Relaxed structures from a DFT study of C on O's site next to S on O's site in HfO2 (P21/c); on the O site with 3 Hf at a mean 2.08 Å and the O site with 3 Hf at a mean 2.08 Å

They can include metastable forms, forms that only their symmetry keeps from distorting, and reference structures, such as a clean host or a free molecule. Many lattices were held, and may come from another functional. Learned potentials proposed many of the starting structures, and made any amorphous part.

A supercell with the defect (1 C, 48 Hf, 94 O and 1 S atoms, charge +1, net moment 1 μB), relaxed in HSE06:
144
Lattice="-4.2489 10.3633 -5.2169 4.2489 10.3633 5.2169 11.0918 -5.1816 -5.2374" pbc="T T T"
Hf 7.722 5.406 -8.935
O 6.147 6.507 -7.934
O 6.65 3.853 -7.733
O 6.648 9.025 -7.724
O 8.458 0.88 -7.055
O 3.368 5.999 -7.02
O 8.448 6.007 -7.021
O 8.457 11.212 -7.027
Hf 5.097 4.951 -6.747
Hf 5.083 10.147 -6.741
Hf 7.299 2.397 -6.327
Hf 2.244 7.492 -6.303
Hf 7.299 7.544 -6.317
O 9.038 3.451 -6.057
O 9.031 8.605 -6.063
C -1.332 8.933 -6.134
O 9.027 -1.715 -6.031
O 3.911 3.433 -6.019
O 3.949 8.597 -6.044
O 5.749 1.265 -5.354
O 10.861 6.437 -5.351
O 10.777 -3.898 -5.319
O 10.841 1.257 -5.349
O 5.738 6.426 -5.33
O 0.612 6.458 -5.339
O 0.706 11.625 -5.311
O 5.725 11.617 -5.334
O 10.8 11.581 -5.334
O 6.221 3.923 -5.117
O 1.205 9.08 -5.114
O 6.227 9.107 -5.114
O 8.062 1.743 -4.438
O 2.943 6.887 -4.403
O 8.039 6.912 -4.419
O 2.957 12.113 -4.397
O 8.018 12.096 -4.422
O -2.297 12.253 -4.261
Hf 9.78 2.822 -4.16
Hf 9.764 7.985 -4.157
Hf 9.732 -2.389 -4.119
Hf 4.647 2.81 -4.144
Hf -0.457 7.994 -4.141
Hf 4.67 7.977 -4.14
Hf -0.475 13.16 -4.123
Hf 4.672 13.172 -4.125
Hf 9.735 13.17 -4.144
Hf 6.926 0.23 -3.765
Hf 11.973 0.235 -3.686
Hf 1.755 5.398 -3.682
Hf 6.877 5.393 -3.703
Hf 11.996 5.404 -3.717
Hf 1.794 10.595 -3.674
Hf 6.873 10.573 -3.699
Hf 11.973 10.573 -3.718
Hf 6.868 15.75 -3.704
O 8.628 -0.822 -3.443
O 3.477 4.323 -3.418
O 8.6 4.317 -3.435
O -1.634 9.513 -3.443
O 3.501 9.502 -3.43
O 8.605 9.511 -3.44
O 3.48 14.686 -3.419
O 8.585 14.674 -3.42
O 5.354 1.355 -2.76
O 10.407 1.35 -2.726
O 0.181 6.539 -2.727
O 5.301 6.5 -2.718
O 10.428 6.523 -2.74
O 0.189 11.696 -2.727
O 5.311 11.693 -2.718
O 10.413 11.707 -2.739
O 5.308 16.86 -2.73
O 5.941 -1.416 -2.563
O 5.786 3.85 -2.504
O 0.641 3.882 -2.472
O 10.91 3.856 -2.522
O 0.668 9.031 -2.521
O 5.794 9.012 -2.51
O 10.908 9.031 -2.527
O 0.669 14.192 -2.508
O 5.783 14.198 -2.489
O 7.567 0.823 -1.788
O 2.471 6.01 -1.772
O 7.617 6.032 -1.814
O 12.748 6.061 -1.826
O 2.504 11.224 -1.8
O 7.6 11.214 -1.786
O 2.493 16.434 -1.815
Hf 9.353 4.977 -1.551
Hf 4.648 -0.223 -1.536
Hf -0.938 5 -1.533
Hf 4.211 4.952 -1.534
Hf 4.227 10.139 -1.543
Hf 9.337 10.15 -1.545
Hf -0.899 10.155 -1.534
Hf -0.915 15.302 -1.541
Hf 4.21 15.335 -1.535
S 2.283 0.145 -1.195
Hf 6.487 2.422 -1.076
Hf 11.542 2.378 -1.096
Hf 6.451 7.537 -1.102
Hf 1.313 7.565 -1.088
Hf 11.561 7.564 -1.107
Hf 1.331 12.744 -1.077
Hf 6.435 12.733 -1.073
Hf 1.215 17.839 -1.093
Hf 1.198 2.517 -0.974
O 3.055 3.328 -0.869
O 8.191 3.461 -0.814
O 13.262 3.454 -0.845
O 3.052 8.622 -0.828
O 8.175 8.616 -0.839
O 3.056 13.82 -0.804
O 4.87 6.433 -0.119
O 9.995 6.439 -0.136
O 4.878 11.598 -0.113
O 0.219 3.946 0.119
O 5.332 3.931 0.095
O 10.477 3.93 0.102
O 0.246 9.115 0.097
O 5.368 9.093 0.083
O 10.481 9.119 0.068
O 0.243 14.281 0.101
O 5.353 14.294 0.125
O 0.174 19.449 0.118
O 2.023 6.937 0.821
O 7.176 6.918 0.8
O 12.265 6.926 0.814
O 2.083 12.097 0.81
O 2.076 17.259 0.77
O 7.158 12.085 0.881
Hf 8.914 7.98 1.049
Hf 3.761 7.962 1.061
Hf 3.799 13.17 1.089
Hf 6.03 10.486 1.449
Hf 6.003 5.396 1.514
O 2.634 4.365 1.757
O 2.625 9.527 1.778
O 7.853 9.57 1.753
O 2.609 14.681 1.799
O 4.406 6.462 2.484
O 4.58 11.725 2.52
O 4.846 8.93 2.648
Hf 3.359 10.138 3.68
